Simulation summary

At the DFT-PBEsol level, YScInN3 (P3m1) (+1.6% biaxial strain in the (10-10) plane, other dimensions held) shows a strain energy per atom of 8.304 meV per atom and a half-trace of the in-plane stress tensor (compression negative) of 6.576 GPa.

At the DFT (LDA) level, Si2GeO6 (C222, #21) ((001)-plane biaxial strain: +1%) shows a strain energy per atom of 0.870 meV per atom and a half-trace of the in-plane stress tensor (compression negative) of 1.120 GPa.

According to vdW-DF-cx, 2H-WSe2 (P63/mmc, #194) ([1-100] axis strained uniaxially by -1.6%) has a strain energy per atom of 3.094 meV per atom and a uniaxial stress (+ tensile, − compressive) of -3.138 GPa.

At the PBE+D3(BJ) level, ordered MoSSe0.75Te0.25 (P3m1, #156) ((0001) biaxial strain, ε∥ = +2.25%, ε⊥ = 0) shows a strain energy per atom of 13.14 meV per atom and a half-trace of the in-plane stress tensor (compression negative) of 4.953 GPa.

At the Stillinger-Weber (force field) level, ordered ZnSe0.6Te0.4 (Imm2, #44) ([001] axis strained uniaxially by +2%) shows a strain energy per atom of 2.006 meV per atom and a uniaxial stress (+ tensile, − compressive) of 1.305 GPa.

At the SevenNet-0 (machine-learned potential) level, perovskite CsCdF3 (shear strain of +2.4% between the [001] and [110] directions) shows a strain energy per atom of 0.688 meV per atom and a shear stress component of 0.482 GPa.

According to PET-OMAD-S (machine-learned potential), orthorhombic PtSi (Pnma) (+2% uniaxial strain along [100], other dimensions held) has a strain energy per atom of 4.388 meV per atom and a uniaxial stress (+ tensile, − compressive) of 4.604 GPa.

At the rigid-ion Morse (force field) level, ilmenite-type MnSnO3 ((0001) biaxial strain, ε∥ = +3%, ε⊥ = 0) shows a strain energy per atom of 23.48 meV per atom and a half-trace of the in-plane stress tensor (compression negative) of 9.641 GPa.

According to DFT-PBEsol, Sr2MnS4 (I4/mmm, #139) ((001) biaxial strain, ε∥ = +3.6%, ε⊥ = 0) (remark: doubtful) has a strain energy per atom of 21.09 meV per atom.

According to rev-vdW-DF2, WCl6 (Im-3m, #229) ((001) biaxial strain, ε∥ = +1%, ε⊥ = 0) has a strain energy per atom of 0.178 meV per atom and a half-trace of the in-plane stress tensor (compression negative) of 0.196 GPa.

At the GFN1-xTB (tight binding) level, ordered Ga0.2Al0.8As0.8Sb0.2 (R3m, #160) ((0001)-plane biaxial strain: -0.8%) shows a strain energy per atom of 1.104 meV per atom and a half-trace of the in-plane stress tensor (compression negative) of -0.991 GPa.

According to DFT-PBEsol, ordered MgIn0.5Al1.5O4 (R-3m, #166) ((10-10) biaxial strain, ε∥ = -4.5%, ε⊥ = 0) has a strain energy per atom of 63.57 meV per atom and a half-trace of the in-plane stress tensor (compression negative) of -23.71 GPa.

According to EAM (force field), FeCoPd (P3m1) (+2% uniaxial strain along [0001]) has a strain energy per atom of 3.378 meV per atom and a uniaxial stress (+ tensile, − compressive) of 4.274 GPa.

According to vdW-DF-cx, chalcopyrite MgSiN2 ([001] axis strained uniaxially by -0.8%) (remark: doubtful: it includes the strain energy of another functional's geometry) has a strain energy per atom of -0.397 meV per atom.

At the MACE-MPA-0 (machine-learned potential) level, WIrO4 (Pmmm) (-0.5% uniaxial strain along [100]) (remark: doubtful: it relaxed to a cell whose proportions differ from the given one's by over 8%) shows a strain energy per atom of 0.268 meV per atom and a uniaxial stress (+ tensile, − compressive) of -1.451 GPa.

According to MACE-MPA-0 (machine-learned potential), ordered Ge0.125Si0.875 (C2/m, #12) ((010)-plane biaxial strain: -0.75%) has a strain energy per atom of 1.244 meV per atom and a half-trace of the in-plane stress tensor (compression negative) of -1.321 GPa.

According to PET-OMat-S (machine-learned potential), CrNbS4 (Cmmm, #65) ((001) biaxial strain, ε∥ = -2.25%, ε⊥ = 0) has a strain energy per atom of 13.84 meV per atom and a half-trace of the in-plane stress tensor (compression negative) of -5.412 GPa.

According to DFT-PBE, Rb2SnI6 (Fm-3m) (-1.2% biaxial strain in the (001) plane) has a strain energy per atom of 0.464 meV per atom and a half-trace of the in-plane stress tensor (compression negative) of -0.132 GPa.

According to DFT-PBE, TaAl5 (R-3c, #167) ([0001] axis strained uniaxially by +0.75%) (remark: doubtful) has a strain energy per atom of 0.782 meV per atom.

According to SevenNet-l3i5 (machine-learned potential), TiSiO4 (Cmmm) (+3% uniaxial strain along [001]) has a strain energy per atom of 9.360 meV per atom and a uniaxial stress (+ tensile, − compressive) of 10.55 GPa.

At the DFT (LDA) level, ordered PbZr0.5Ti0.5O3 (Pmm2, #25) ((100)-plane biaxial strain: -0.5%) shows a strain energy per atom of 0.497 meV per atom and a half-trace of the in-plane stress tensor (compression negative) of -1.155 GPa.

At the PET-OMAD-S+D3(BJ) (machine-learned potential) level, HgZnS2 (P3m1) (+1% biaxial strain in the (10-10) plane) shows a strain energy per atom of 1.333 meV per atom and a half-trace of the in-plane stress tensor (compression negative) of 1.009 GPa.

At the DFT (r2SCAN) level, SnZnSi2O6 (C2/c, #15) ((100)-plane biaxial strain: +1.5%) shows a strain energy per atom of 1.911 meV per atom and a half-trace of the in-plane stress tensor (compression negative) of 1.753 GPa.

At the DFT-PBEsol level, PbGe3Se4 (Cm, #8) ((010)-plane biaxial strain: +1%) shows a strain energy per atom of 1.232 meV per atom and a half-trace of the in-plane stress tensor (compression negative) of 0.872 GPa.

According to DFT-PBE, CuPt-ordered GaP0.5As0.5 ([0001] axis strained uniaxially by +0.8%) has a strain energy per atom of 0.520 meV per atom and a uniaxial stress (+ tensile, − compressive) of 1.066 GPa.

At the DFT-PBE level, CdSnO3 (Cm, #8) ((100) biaxial strain, ε∥ = +2%, ε⊥ = 0) shows a strain energy per atom of 10.54 meV per atom and a half-trace of the in-plane stress tensor (compression negative) of 6.327 GPa.

According to PET-MAD-S 1.6 (machine-learned potential), CuHfF6 (P-1, #2) (shear strain of +1.5% between the [100] and [010] directions) (remark: doubtful) has a strain energy per atom of 0.223 meV per atom and a shear stress component of 0.348 GPa.

At the DFT (r2SCAN) level, CdZn2O3 (Imm2, #44) ((001)-plane biaxial strain: -0.75%) shows a strain energy per atom of 0.354 meV per atom and a half-trace of the in-plane stress tensor (compression negative) of -0.588 GPa.

At the PET-OMat-S (machine-learned potential) level, HfTi4V2N7 (R3m) (-1.5% biaxial strain in the (0001) plane) shows a strain energy per atom of 6.148 meV per atom and a half-trace of the in-plane stress tensor (compression negative) of -6.838 GPa.

According to PET-OMat-S (machine-learned potential), Ru5Rh (P-3m1, #164) ((0001)-plane biaxial strain: -1.2%) has a strain energy per atom of 7.637 meV per atom and a half-trace of the in-plane stress tensor (compression negative) of -7.537 GPa.

At the r²SCAN+rVV10 level, a sheet of GeSc2Se4 (-1.5% biaxial strain in its plane) shows a strain energy per atom of 4.301 meV per atom and an average in-plane stress (tensile positive) of -2.501 N/m.

At the PET-OMAD-S (machine-learned potential) level, hexagonal Ta5Si3 ((0001)-plane biaxial strain: +1%) shows a strain energy per atom of 4.218 meV per atom and a half-trace of the in-plane stress tensor (compression negative) of 4.248 GPa.